Simulation summary

| compound | case | method | remark | result |
|---|---|---|---|---|
| gaseous AlF3(PMe3) | name: trifluoro(trimethylphosphine)aluminium | B2GP-PLYP-D3(BJ)//ωB97X-D3(BJ) | not checked against measurements | ionization energy without geometry relaxation 10.66 eV; adiabatic ionization potential (cation consists of loosely bound fragments) 9.01 eV |
| gaseous AlCl2(NSi2H6) | name: dichloro(disilylamido)aluminium | B2GP-PLYP-D3(BJ)//ωB97X-D3(BJ) | - | ionization energy without geometry relaxation 10.17 eV |
| gaseous WCp2H | name: bis(cyclopentadienyl)hydridotungsten | ωB97M-V//ωB97X-D3(BJ) | not checked against measurements | ionization energy without geometry relaxation 5.99 eV; adiabatic ionization potential 5.86 eV; EA (vertical) 0.33 eV; EA_ad 0.50 eV; anion vertical electron detachment energy (VEDE) 0.56 eV |
| gaseous WH5 | name: tungsten pentahydride | B2GP-PLYP-D3(BJ)//ωB97X-D3(BJ) | not checked against measurements | ionization energy without geometry relaxation 8.72 eV; adiabatic ionization potential with rearrangement of the cation 8.53 eV; EA (vertical) 0.88 eV; EA_ad 1.30 eV; anion vertical electron detachment energy (VEDE) 2.60 eV |
| gaseous SiH3(NEtMe) | name: (ethylmethylamino)silane | B2GP-PLYP-D3(BJ)//ωB97X-D3(BJ) | not checked against measurements | ionization energy without geometry relaxation 8.39 eV; adiabatic ionization potential 7.93 eV |
| gaseous WI6 | name: tungsten hexaiodide | ωB97M-V//ωB97X-D3(BJ) | not checked against measurements; the neutral has a lower form | ionization energy without geometry relaxation 8.61 eV |
| gaseous Ta(NtBu) | name: (tert-butylimido)tantalum | ωB97M-V//ωB97X-D3(BJ) | not checked against measurements; spin-contaminated | ionization energy without geometry relaxation 6.89 eV |
| gaseous HfCl(NH2)3 | name: triamidochlorohafnium | ωB97M-V//ωB97X-D3(BJ) | not checked against measurements | ionization energy without geometry relaxation 9.66 eV; adiabatic ionization potential 8.81 eV |
| gaseous HfCl2(OH) | name: dichloro(hydroxo)hafnium | CCSD(T)//ωB97X-D3(BJ) | not checked against measurements | ionization energy without geometry relaxation 7.58 eV; adiabatic ionization potential 7.37 eV; EA (vertical) 1.05 eV; EA_ad 1.17 eV; anion vertical electron detachment energy (VEDE) 1.46 eV |
| gaseous Si(NMe2)(OMe) | name: (dimethylamido)(methoxo)silicon | CCSD(T)//ωB97X-D3(BJ) | not checked against measurements | ionization energy without geometry relaxation 8.63 eV; adiabatic ionization potential 8.08 eV |
| gaseous AlH(OEt) | name: ethoxohydridoaluminium | B2GP-PLYP-D3(BJ)//ωB97X-D3(BJ) | not checked against measurements | ionization energy without geometry relaxation 7.61 eV; adiabatic ionization potential 6.69 eV; EA (vertical) 0.66 eV; EA_ad 1.04 eV; anion vertical electron detachment energy (VEDE) 1.40 eV |
| gaseous SiF3(dmae) | name: (2-dimethylaminoethoxy)trifluorosilane | ωB97M-V//ωB97X-D3(BJ) | not checked against measurements | ionization energy without geometry relaxation 10.52 eV; adiabatic ionization potential with rearrangement of the cation 8.07 eV |
| gaseous BCl2(OH) | name: dichloro(hydroxy)borane | r2SCAN-D4//ωB97X-D3(BJ) | not checked against measurements | ionization energy without geometry relaxation 11.27 eV; adiabatic ionization potential 10.95 eV |
| gaseous SiMe3(NH2) | name: aminotrimethylsilane | B2GP-PLYP-D3(BJ)//ωB97X-D3(BJ) | not checked against measurements | ionization energy without geometry relaxation 9.30 eV; adiabatic ionization potential 8.77 eV |
| gaseous LaCl3(OH2) | name: aquatrichlorolanthanum | ωB97M-V//ωB97X-D3(BJ) | not checked against measurements | ionization energy without geometry relaxation 10.94 eV; adiabatic ionization potential 9.78 eV; EA (vertical) 0.45 eV; EA_ad 0.84 eV; anion vertical electron detachment energy (VEDE) 1.31 eV |
| gaseous CF3CH2I | name: 1,1,1-trifluoro-2-iodoethane | B2GP-PLYP-D3(BJ)//ωB97X-D3(BJ) | - | ionization energy without geometry relaxation 9.85 eV; adiabatic ionization potential 9.76 eV |